DFT results

[r2SCAN+rVV10] α-cristobalite SiO2(101) surface with 4.9 single silanol groups per nm², band of the rock of CH3 bonded to C (mixed with the O-C stretch of CH2 bonded to C and O; C-C stretch of CH3 bonded to C; the 2nd highest in wavenumber of 3 such; one mode per cell) at the reacting site after the step O-H* + Hf(OEt)4 → O-Hf(OEt)3* + EtOH, A_cell = 1.6 nm² (remark: the product may have lower forms): share of the named motion in the band = 56 %